We ran DFT-r2SCAN on Pt2CoAl (space group I4/mmm, #139) and found that its electric field gradient (EFG) V_zz at platinum nuclei is 15.2 ×10²¹ V/m² and its quadrupole asymmetry parameter for platinum is 0.00.
When TaAuAl (space group P4/nmm, #129) is calculated with DFT-r2SCAN, the electric field gradient (EFG) V_zz at gold nuclei is -20.7 ×10²¹ V/m² and the quadrupole asymmetry parameter for gold is 0.00.